Simulation summary

According to HSE06, the Ba_Hf–F_O center in baddeleyite-type hafnium oxide (in its lowest form at each charge) (remark: its two charges lie on unlike sites or axes; not checked against measurements) has a (-/3-) charge transition level above the VBM of 5.63 eV, a pressure derivative of the (-1/-3) level position above the valence-band maximum of 4 meV/GPa and a pressure coefficient of EC − ε(-1/-3) of -3 meV/GPa.

At the DD-PBE0 on HSE06 geometries level, Hf on Al's site next to Zr on Al's site in alpha-Al2O3 [R-3c] (charge -1, spin 1/2, about C1 symmetry, nucleus: O with 3 Al at 1.83 to 2.12 Å and 1 Hf at 2.12 Å, 3.29 Å from the atom with the most spin) shows an a_iso(¹⁷O) of -5.73 MHz, an anisotropic ¹⁷O hyperfine coupling constant b (A∥ = a + 2b) of -4.06 MHz, a ¹⁷O quadrupole coupling constant of 2.73 MHz and a Voronoi spin population of the atom of 0.048 electrons.

According to r2SCAN on HSE06 geometries, Os_Ga in gallium arsenide (GaAs) (charge 0, spin 1/2, about C3v symmetry, nucleus: As with 1 Os at 2.40 Å and 3 Ga at 2.46 Å, 2.4 Å from the atom with the most spin) (remark: sensitive to the k-mesh) has an arsenic-75 quadrupolar coupling constant CQ of -56.8 MHz and a Voronoi spin population of the atom of 0.086 electrons.

According to RPBE//r2SCAN+rVV10, the reaction H(surface) + HI(g) → I(surface) + H2(g) on partially I-substituted Si(110):H (one H per top Si atom, 7.2 H nm⁻² exchanged for I) (1.25 nm² cell) (remark: r2SCAN+rVV10 missed its lab check on metals; a rebuilt layer, which a real surface needn't reach) has a mean ΔE_rxn from zero up to this coverage of -0.24 eV and a mean differential reaction energy over the coverage step from 4.8 per nm² to this coverage of -0.09 eV.

According to PBE0-D3(BJ)/SMD//B3LYP-D4 with no outer waters, the aqueous reaction [Sn(H₂O)₅]2+ + C₁₀H₁₂N₂O₈4- ⇄ [Sn(C₁₀H₁₂N₂O₈)]2- + 5 H₂O (ligand, in any protonation state: ethylenediaminetetraacetate) (remark: the same calculation in ωB97M-V/SMD missed its lab check; the method's mean absolute error on like measurements is 10.0 log units) has a decadic logarithm of the complexation constant at 25 °C of 46.8.

According to RPBE on rescaled r2SCAN geometries, a free-standing 3.21 nm thick (001) film of Al3Ti [I4/mmm] (D022 structure, 15 atomic layers, both faces Al-terminated) (remark: not checked against measurements) has an energy ΔE above the bulk crystal at T = 0 K with Al metal as the reservoir for atoms in excess of stoichiometry of 0.071 eV atom⁻¹ and an excess energy per unit nominal surface area at 0 K with metallic aluminum as the reference for surplus atoms of 1.15 J m-2.

According to r2SCAN+rVV10, rearranged bare monoclinic ZrO₂(001) after adsorption of 8.4 HCl/nm² (1.07 nm² cell) (remark: a rebuilt layer, which a real surface needn't reach) has a Q_Bader (mean) of added Cl bound to 1 Zr of -0.65 e and a mean length of the Cl-Zr bonds formed by added Cl with Zr coordination number 1 of 2.465 angstrom.

According to GGA-PBEsol, a single Al adatom on uncoated MgO(100) (remark: the same calculation in r2SCAN+rVV10 missed its lab check on barriers) has a surface migration energy by the hopping mechanism, easiest direction of 0.374 eV.

At the HSE06 level, V_As near the HfO₂/GaAs(110) interface (5.0 Å into the GaAs from interface 1, the upper (110) face of GaAs against HfO2, at a site bonded to 4 Ga) (remark: one site in one model) shows a net spin magnetic moment in charge state +1 of 0.00 Bohr magnetons and a R_min(Ga-Ga) across the vacancy (charge +1) of 2.87 angstrom.

According to LDA, Sr and Hf co-doped wurtzite GaN (25% and 25% of cation sites, respectively) (stress-free, one quasi-random Ga24Sr12Hf12N48 cell, uniform polarization reversal through the layered hexagonal structure) (remark: not checked against measurements) has a barrier height for polarization switching of 176.1 meV per formula unit, an energy of the switched state relative to the initial state, with the dopant sites unchanged of -7.2 meV per formula unit and a switched charge density along c divided by two (Ps) of 101.7 μC/cm2.

At the HSE06 ΔSCF on r2SCAN geometries level, the Al_Si–Naᵢ center in α-quartz silica (charge 0, atom: Al with 4 O at 1.70 to 1.77 Å, part of the defect) (remark: such values missed their lab check, which had only other elements) shows an Al 2p core-level binding energy shift relative to substitutional Al on the Si site in charge state -1 of 1.25 eV.

According to r2SCAN+rVV10, the band of the antisymmetric Si-C stretch of CH3 bonded to Si (mixed with the rock of CH3 bonded to Si; the lower in wavenumber of 2 such; one mode per cell) at the reacting site after the step SiMe3(NMe2) → SiMe3* + NMe2* on adsorbate-free GaN(101̄0) (1.0 nm² cell) (remark: not checked against measurements; the product may have lower forms) has a surface-normal component of the infrared intensity per cell of 0.6 km/mol.

At the r2SCAN+rVV10 level, a single silver atom on the (110) face of iridium (remark: this method missed its lab check on barriers; the program warned about an electronic state; the slab's magnetism may be an artefact) shows a surface migration energy by the hopping mechanism, easiest direction of 0.463 eV, an adatom migration barrier for hopping in the second most favorable direction of 0.971 eV and an energy barrier for the exchange mechanism with a surface atom of 1.347 eV.

According to PBEsol + harmonic transition-state theory on rescaled r2SCAN geometries and vibrations, migration of the P interstitial in trinickel silicide (Ni₃Si) [Pm3̄m] (on the way P takes a site of Ni and pushes that atom out, under 1 bar each of PH3 and H2, as if the solution stayed dilute and no compound formed) (remark: not checked against measurements; the small cell strains the interstitial, raising its energy; the small cell strains the saddle, raising its energy; one saddle of the network is mostly a move of host atoms, with an assumed prefactor; one hop wasn't confirmed by a DFT saddle, so a barrier may be higher) has a log10 permeability in atoms/(m·s) at 100 °C of -20.0, a log10 permeability in atoms/(m·s) at 400 °C of -0.9 and a log10 permeability in atoms/(m·s) at 800 °C of 8.1.

At the r2SCAN+rVV10 level, an isolated slab with 6 metal-atom layers built from bulk P21/c HfO₂ in the (001) orientation (2×1 cell, bare, doped with 1 Ba for Hf and 1 O vacancy per 53 Å² cell, dopants in the outermost cation layer) (remark: not checked against measurements; includes a lasting rearrangement of the host) shows a ΔE_sol per Ba, B1 BaO → m-HfO₂ of -1.876 eV per Ba and a Δ(E_vac,near − E_vac,far) on doping (faces near to and far from the dopants) of -1.85 eV.

According to r²SCAN, oxygen vacancy in amorphous In–Nb–O (In:Nb = 5:1) (mean over sites) (remark: a learned potential made the glass; probably too shallow; leaves out levels buried in the valence band, so may be too shallow; some of its traps are shallow in r2SCAN, and may ionise in a larger cell) has a position of the filled Kohn-Sham defect state relative to the CBM, q = 0 of -0.76 eV.

According to LDA + Landauer transport, cobalt replacing ruthenium at a Σ5 (210)[001] symmetrical tilt boundary in CsCl-structured RuAl (0.84 solute atoms per nm²) (remark: the same calculation in r2SCAN missed its lab check on pure metals' clean boundaries; what a magnetic solute adds depends strongly on the functional; may not be converged) has a RA_doped − RA_clean of 0.11 fΩ m², an area-normalized resistance of 1.79 fΩ m², a R̄ of 70.6 % and a specific Landauer conductance (per unit area) of 0.3937 ×10¹⁵ S/m².

At the PBEsol on r2SCAN geometries level, Rh_Co in cobalt disilicide (CoSi₂) [Fm3̄m] (remark: not checked against measurements) shows a solution energy of Rh relative to bulk Rh and bulk Co of 0.14 eV.

At the HSE06-D3(BJ)//r2SCAN+rVV10 level, a neutral P atom on N's site in AlN (0001) surface, H-covered (H on three top atoms in four, 1.00 nm² cell) (remark: includes a rearrangement of the surface; its k-points omit Γ, so the gap may be too wide) shows a theoretical gap of the thin slab with its surface states with P in the second atomic layer of 4.72 eV, a slab HOMO vs. E_vac with phosphorus in the second atomic layer of -8.11 eV, a vacuum-aligned LUMO of the slab with phosphorus in the second atomic layer of -3.39 eV, a theoretical Eg,slab (with surface states) for P in the sixth layer of 4.76 eV, a highest occupied level of the slab (with P in the sixth atomic layer, relative to vacuum) of -8.65 eV and a lowest unoccupied level of the slab (with P in the sixth atomic layer, relative to vacuum) of -3.89 eV.

At the r2SCAN+rVV10 level, layered hexagonal (held flat) AlN with Ca on 8.33% of the cation sites and Zr on 8.33% of the cation sites (clamped to the wurtzite phase's (0001) plane at -1% biaxial strain, one quasi-random Al40Ca4Zr4N48 cell) shows a N effective coordination number of 3.2 and a d_mean(N), bond length of 1.837 angstrom.

At the RPBE//r2SCAN+rVV10 level, the reaction N-GaEt2* + NH3 + NH3 → N-GaEt(NH2)* + C2H6 + NH3 (co-reactant's ligand exchange; following N-H* + GaEt3 → N-GaEt2* + C2H6; the grafted Ga is bonded to one N and one NH2 of the surface) on (0001) surface of β-Si₃N₄ covered with NH₂ (6.0 nm⁻²) and NH (6.0 nm⁻²) (1.50 nm² cell) (remark: not checked against measurements) shows a joint adsorption energy of both molecules before reaction, negative if bound of -0.10 eV, a ΔE_rxn (separated reactants → separated products, best site found) of -1.01 eV and a reaction energy from isolated reactants to adsorbed products (before desorption) of -0.84 eV.

According to GGA-PBEsol, the band of the wag of H bonded to Mo and Si (2 modes per cell) at the reacting site after the step SiH2Cl2 → SiH2Cl* + Cl* on bare Mo(110) (1.1 nm² cell) (remark: not checked against measurements; the product may have lower forms) has a surface-normal component of the infrared intensity per cell of 0.4 km/mol.

According to r2SCAN+rVV10//rev-vdW-DF2, SiH₃Cl* → SiH₂Cl* + H* on the Si-terminated NbSi₂(101̄2) surface with 7.8 CH₃O/nm² preadsorbed (1.53 nm² cell) (remark: the same calculation in rev-vdW-DF2 missed its lab check on clean surfaces' barriers; the surface itself rearranges; the layer rearranges into a higher form than its reference, and a lower one may exist; the barrier may be far too high, as the top wasn't joined to the reactant; no saddle, as the path falls straight to the products) has a proposed-path peak energy vs. separately adsorbed products of 0.96 eV and an E_max(proposed path) − E(gas-phase reactant) of 0.64 eV.

At the r2SCAN+rVV10 level, P21/c monoclinic ZrO₂ with 6.25% La and 6.25% Sc cation-site substitution and 3.12% compensating O-site vacancies (stress-free, one quasi-random Zr28La2Sc2O62 cell) shows a monoclinic angle β of 97.8 degrees and a volume/cation of 35.47 Å³.